RuTiSr2O6 (space group P4/mmm, tetragonal), Sr-site Na, 1 out of 8; PET-MAD-S 1.6 (machine-learned potential); substitutional energy 3.62 eV
TiHfSe4, Hf-site Zr in a sheet, 1 out of 6; PBEsol; substitutional energy -0.04 eV
PtPdGeSi (space group P21/m), Ga substituting for Ge, 1 in 8; PBE; substitutional energy -0.55 eV
MoW4N5 (space group P-6m2, hexagonal), N-site C (site 1 of 3), 1 out of 20; r2SCAN (remark: doubtful: the cells may differ in a second way, such as a distortion that only some of them made, so their differences needn't come from the stated change); substitutional energy -0.55 eV
VBi2AsO8 (space group C2, monoclinic), Bi-site Si (site 2 of 2), 1 out of 4; PBEsol (remark: doubtful: it includes the strain energy of another functional's geometry); substitutional energy -0.24 eV
gamma-indium monoselenide, Se-site S (site 1 of 2), 1 out of 14; LDA (remark: doubtful: it includes the strain energy of another functional's geometry); substitutional energy -0.26 eV
Ag5Pb2O6 (space group P-31m), Sn substituting for Pb, 1 in 4; LDA (remark: doubtful: it includes the strain energy of another functional's geometry); substitutional energy -1.82 eV
Mo3WN4 (space group P-6m2, hexagonal), N-site O (next to 6 Mo), 1 out of 16; LDA; substitutional energy -0.43 eV
VLuS4 (space group I4_1/amd, tetragonal), vanadium-site Hf, 1 out of 6; SevenNet-l3i5 (machine-learned potential); substitutional energy -1.26 eV
Sn4S5Se2Te (space group Cm, monoclinic), Se-site I, 1 out of 4; SevenNet-l3i5 (machine-learned potential); substitutional energy -0.20 eV
SnTaS3Se (space group Pm, monoclinic), Sn-site Ga, 1 out of 4; rev-vdW-DF2; substitutional energy -0.17 eV
AlGaN2 (space group Pmc2_1, orthorhombic), Ga-site Ge, 1 out of 8; RPBE (remark: doubtful: it includes the strain energy of another functional's geometry); substitutional energy 2.85 eV
TaScB4 (space group Pmmm, orthorhombic), Sc-site Zr, 1 out of 4; PBE (remark: doubtful: it includes the strain energy of another functional's geometry); substitutional energy 0.13 eV
SnTi5N6 (space group C2/m, monoclinic), Ti-site Pb (site 1 of 3), 1 out of 10; MACE-MPA-0 (machine-learned potential) (remark: doubtful: it relaxed to a cell whose proportions differ from the given one's by over 8%); substitutional energy 6.00 eV
ZnCdO2 (space group P3m1, trigonal), O-site F (next to 4 Zn), 1 out of 16; r2SCAN; substitutional energy -0.86 eV
Al8CoLu2 (space group Cmmm, orthorhombic), Lu-site La, 1 out of 6; PBEsol; substitutional energy 0.66 eV